niobium cluster (n = 4) on a bare MgO(100) substrate, adsorption only, no surface reaction | PBEsol (remark: the same calculation in r2SCAN+rVV10 missed its lab check) | flat-lying to heaped or upright conversion energy: 1.52 eV
SiHCl3* → SiCl3* + H* on Si-terminated RhSi(011) (MnP type, b < a < c) with 7.6 Cl nm⁻² preadsorbed, slab area 1.58 × 10⁻¹⁴ cm² per cell | RPBE//rev-vdW-DF2 (remark: the layer rearranges into a higher form than its reference, and a lower one may exist; the reactant is unbound in this method, so this means little) | energy barrier for the surface reaction from the adsorbed initial state: 2.61 eV
HI adsorbed on the Mo(110) surface precovered with 1.8 × 10^14 CH2CHCHCH2/cm², slab area 1.12 × 10⁻¹⁴ cm² per cell | r2SCAN+rVV10//rev-vdW-DF2 (remark: the same calculation in rev-vdW-DF2 missed its lab check on clean surfaces; the layer has a lower arrangement that the search missed) | surface binding energy of the adsorbate, E_b (negative if bound): -0.93 eV
α-cristobalite SiO2(101) surface with 4.9 single silanol groups per nm², C atom (in C4H10GaO3; bonded to 2 H, O and C) of the adsorbed product of the step O-GaEt2* + O3 → O-GaEt(OOOEt)* (earlier: GaEt3 binds at O-H and loses Et as C2H6), coverage 0.61 × 10¹⁴ cm⁻² | r2SCAN on r2SCAN+rVV10 geometries (remark: the product may have lower forms) | net Bader charge of the carbon atom in the ground state: 0.47 e | Bader charge of C with the core hole (hole charge included): -0.64 e | adsorbate's uptake of Bader electrons in response to core ionisation (overstates the charge transfer): 0.07
Ti(CH3)2* + H* → Ti(CH3)* + CH4* step on C54-structured TiSi2(131) with Si/Ti termination, Miller indices referred to axes a < b < c | harmonic transition-state theory on optB88-vdW//rev-vdW-DF2 (remark: the same calculation in rev-vdW-DF2 missed its lab check on barriers; the saddle is only one stage's, and another may be higher; DFT didn't follow the whole path) | log10 of the forward rate constant in s⁻¹ at 200 °C, per site at unit coverages: -1.7 | log10 of the forward rate constant in s⁻¹ at 300 °C, per site at unit coverages: 0.9 | log10 of the forward rate constant in s⁻¹ at 400 °C, per site at unit coverages: 2.8 | base-10 logarithm of the per-site reverse rate constant in s⁻¹ at 300 °C and unit coverages: 5.8
AlF(ads) → Al(ads) + F(ads) on NiAl(100) (Al termination) | harmonic transition-state theory on r2SCAN+rVV10//rev-vdW-DF2 (remark: the same calculation in rev-vdW-DF2 missed its lab check on barriers) | 200 °C forward rate constant, log10(k/s⁻¹): 5.7 | 300 °C forward rate constant, log10(k/s⁻¹): 6.8 | 400 °C forward rate constant, log10(k/s⁻¹): 7.6 | base-10 logarithm of the per-site reverse rate constant in s⁻¹ at 300 °C and unit coverages: 3.7 | log₁₀ of the surface reaction probability per collision from the gas phase at 300 °C: 0.0
amorphous In-Ga-O with In:Ga = 1:5, Ga atom (bonded to 4 O; 3.33 Å from the defect) at an O vacancy (charge 0; the missing O was bonded to 1 In and 2 Ga; nearest metals Ga at 1.4 Å, In at 2.0 Å, Ga at 2.7 Å, Ga at 2.9 Å and Ga at 3.3 Å) | r²SCAN (remark: not checked against measurements; a learned potential made the glass; with the core hole its sign may differ) | initial-state Ga 1s binding energy relative to the average for gallium in the defect-free film: 0.36 eV | initial-state gallium 1s core-electron binding energy minus that of the same atom without the defect: 0.22 eV
Ga2O3 (amorphous), O atom (bonded to 3 Ga; 3.83 Å from the defect) at interstitial H (charge +1; as a hydroxyl; nearest metals Ga at 2.4 Å, Ga at 2.7 Å, Ga at 3.1 Å, Ga at 3.3 Å and Ga at 3.3 Å) | r²SCAN (remark: such values missed their lab check; a learned potential made the glass) | ¹⁷O quadrupolar coupling constant C_Q: -5.59 MHz | asymmetry parameter η of the electric field gradient tensor: 0.74
SiH3SiH2SiH2/Si-terminated Mo3Si(110) with an F precoverage of 14.8 nm⁻², slab area 1.35 × 10⁻¹⁴ cm² per cell | optB88-vdW//rev-vdW-DF2 (remark: the same calculation in rev-vdW-DF2 missed its lab check on clean surfaces; the surface itself rearranges; the layer rearranges into a lower form than its reference; the layer has a lower arrangement that the search missed; may include a further rebuilding of the surface) | energy of formation from SiH4(g) and H2(g): -0.34 eV
a free-standing (001) film of 6 cation layers cut from monoclinic (P21/c) Hf0.5Zr0.5O2, Hf and Zr in alternate planes, 2×1 cell, bare, doped with 1 La for Hf and 1 interstitial H per 53 Å² cell, dopants in the outermost cation layer at the face with the lower vacuum level before doping | one-shot HSE06 on r2SCAN+rVV10 orbitals and geometries (remark: not checked against measurements; the k-mesh can miss a band edge) | IP (face with the higher vacuum level prior to doping): 8.85 eV | IE on the side of the slab with the lower vacuum level before doping: 7.83 eV | EA, face with the higher undoped vacuum level: 3.27 eV | EA on the side with the lower vacuum level before dopant incorporation: 2.25 eV | computed band gap (counting any surface states): 5.58 eV
single interstitial Al atom in a-GeSe, in charge state +1, E_F = (E_VBM + E_CBM)/2, averaged over the most favourable site per cell | HSE06 on r2SCAN geometries (remark: not checked against measurements; a learned potential made the glass) | solution energy relative to a free Al atom: -4.45 eV
SiO2/GaN(1-100) interface, Si atom (bonded to 4 O at 1.58 to 1.67 Å; 2.8 Å from the defect's centre; 1.8 Å into the amorphous SiO2 from the interface) at an N vacancy with added 2 H (charge +3; 0.3 Å into the amorphous SiO2 from the interface) in a stack | HSE06 ΔSCF (remark: atoms' shifts narrowly missed their lab check; one small model of the interface; atoms move off their sites; the passivant doesn't stay bonded at the defect; a lower structure may be missing; the frozen core made Si's shifts 12% too large in test molecules) | Si 2p core-level shift with respect to the mean binding energy in the interior of a-SiO2 without the defect: 1.13 eV
gas-phase dissociation BH(tBu)2⁻ → B(tBu)2⁻ + H | ωB97M-V//ωB97X-D3(BJ) (remark: not checked against measurements; a ground state's spin is unsure; more diffuse functions might bind the anion more; the ion is at best metastable) | dissociation energy (T = 0 K): 3.99 eV
N-substituted diamond (Fd-3m, N/(N+C) = 3.12%, N content 5.5×10²¹ cm⁻³), periodic impurity array (q = 0), undoped r2SCAN latt. params., site sym. 3m, w/o SOC | r²SCAN (remark: not checked against measurements) | energy of the lowest minority-spin VBM-derived level relative to the undoped VBM: -0.205 eV | spectral weight of the lowest-lying minority-spin level derived from the valence-band edge: 65 % | ΔE on doping, 2nd-lowest split VBM level (minority spin): 0.301 eV | spectral weight of the second-lowest VBM-derived level (minority spin): 29 %
one Nb atom on a free-standing 1H-MoSe2 sheet missing one complete MoSe_6 trigonal prism, at the saddle point for penetration through the sheet | r2SCAN+rVV10 | atom-to-midplane distance of the sheet: 0.00 Å | Q_B(Nb): 0.92 e | Hirshfeld magnetic moment of Nb: 0.05 Bohr magnetons | net spin moment: 1 Bohr magnetons | nearest-neighbor Nb–Se distance: 2.50 Å | nearest-neighbor Nb–Mo distance: 2.85 Å
cleavage of the Hf–O bond by H3PO4 in water for the Hf(OH)3-OHf(OH)3 cluster model of HfO2, etchant at 1 mol/L, no additional explicit waters, path with prior binding of the new group to the metal | LC-ωPBE-D3(BJ)/SMD//B3LYP-D4 (remark: this method missed its lab check; includes the metal's uptake of water; the metal may hold too few waters; forms with a further bridge, which can be much lower, were left out) | reactant-complex free energy at 25 °C, referenced to the free reactants: -25.9 kJ/mol | ΔG(INT1) at 25 °C relative to separated reactants (scissile bond intact, incoming non-water ligand coordinated to the metal): -32.5 kJ/mol | relative free energy of the bond-intact second intermediate bearing a new non-aqua ligand on the metal (25 °C, sum of isolated reactants set to zero): -84.7 kJ/mol | Gibbs free energy of the third intermediate (bond intact, new non-water ligand on the metal) relative to the separated reactants at 25 °C: -61.1 kJ/mol | Gibbs free energy of TS4 (Hf–O bond formation) relative to the separated reactants at 25 °C: -49.6 kJ/mol | relative Gibbs energy of intermediate 4 with respect to the separated reactants, with the bond intact and a new group other than water on the metal, at 25 °C: -91.6 kJ/mol
clean InP(110) surface, O atom (bonded to P of the surface) of adsorbed atomic O, coverage 0.68 × 10¹⁴ cm⁻² | PBEsol ΔSCF on r2SCAN+rVV10 geometries (remark: its lab check passed, but had no case like this) | O 1s BE (vs. E_vac of the adsorbate-free surface, one-point calibration to experiment): 534.16 eV
CH2CHCH(ads) on (Al,Ir)-terminated IrAl(110) with Al(CH3)(ads) already present at 5.9 nm⁻², slab area 1.02 × 10⁻¹⁴ cm² per cell | optB88-vdW//rev-vdW-DF2 (remark: the same calculation in rev-vdW-DF2 missed its lab check on clean surfaces) | energy of formation from CH4(g) and H2(g): 4.12 eV | change in adsorption energy relative to the clean surface (positive = weaker binding): 1.27 eV
interstitial oxygen near the interface between amorphous HfO2 and the underlying amorphous In3GaZn2O8, 4.3 Å into the amorphous In3GaZn2O8 layer from interface #2, charge-+2 geometry bonded to 1 In + 2 O, charge--2 geometry bonded to 3 In + 1 Zn | HISS (remark: one site in one model; includes a wider rearrangement of the stack; not converged with the cell's size; its depth differs with its charge; the same calculation in HSE06 missed its lab check) | spacing of the (q/q−1) and (q+1/q) charge transition levels, U_eff = ε(q/q−1) − ε(q+1/q), at q = 0: 1.56 eV
gaseous TeH(NHtBu), name: (tert-butylamido)hydridotellurium | G0W0@ωB97X-D3(BJ)//ωB97X-D3(BJ) | binding energy of occupied level 1 counted down from the HOMO, degenerate levels counted once: 8.2 eV
interstitial O near the interface of Al2O3 on As-terminated In0.5Ga0.5As(001), 8.6 Å into the In0.5Ga0.5As from interface 1, the upper As-terminated (001) face of In0.5Ga0.5As against Al2O3, bonded to 1 As + 1 Ga at charge 0, bonded to 2 Ga + 2 In at charge -2 | HSE06 (remark: one site in one model) | integrated spin density in charge state 0: 0.00 Bohr magnetons | closest-neighbor bond length of the O atom, to As, charge state 0: 1.752 Å | IAO atomic charge of O for the defect in charge state 0: -0.82 e
one F atom replacing one O atom in a-InGaZnO4 cooled at a rate of 3 K ps⁻¹ | HSE06 (remark: a learned potential made the glass; not checked against measurements; a lower hop is often missed; one hop doesn't show how mobile it is) | σ(E_m,min) over sites, F single hop, q = +1: 0.71 eV
hexagonal lanthanum sesquioxide, C-for-La substitution (CLa), M_tot = 3 μ_B at q = +4, M_tot = 2 μ_B at q = +3, metastable state at q = +3 | DD-r2SCAN (remark: it has rearranged away from the named sites; the same atoms are lower as another defect; the spin is unsure; the host itself traps this carrier about as well) | (3+/4+) charge transition level above the VBM: 0.87 eV | (3+/4+) charge transition level below the CBM: 5.16 eV
monoclinic HfO2(010) between TiN(001) electrodes, Ti atom (bonded to 4 N at 2.02 to 2.10 Å and 1 O at 2.35 Å; 2.2 Å from the defect's centre; in the electrode's outer plane) at an N vacancy (in the electrode's outer plane) in a stack | r²SCAN (remark: one small model of the interface; the stack has a lower, rebuilt form) | ground-state net Bader charge on the titanium atom: 1.55 e